PBEsol + Landauer transport gives N at the Σ3 STGB (boundary plane (111), tilt axis [1-10]) in bcc Mo (interstitial, 2.91 solute atoms per nm²) (remark: the same calculation in r2SCAN missed its lab check on pure metals' clean boundaries) a solute-induced increase in specific grain boundary resistance of -0.001 fΩ m², a RA product of 0.769 fΩ m², a mean electron reflectivity of 49.0 % and a ballistic Landauer conductance per unit area of 0.6377 ×10¹⁵ S/m².

PBEsol + Landauer transport predicts that the C interstitial at the (-5 -3 4)/(-3 2 1) asymmetric GB (31°) of θ-CuAl2 (site ranked 13 of 95 from the most stable by a learned potential, 0.91 solute atoms per nm²) (remark: the same calculation in r2SCAN missed its lab check on pure metals' clean boundaries) has a solute-induced increase in specific grain boundary resistance of 0.070 fΩ m², a RA product of 1.00 fΩ m², a mean electron reflectance with the (-5 -3 4) grain as the incident side of 50.3 %, a mean electron reflectance with the (-3 2 1) grain as the incident side of 48.7 % and a ballistic Landauer conductance per unit area of 0.4943 ×10¹⁵ S/m².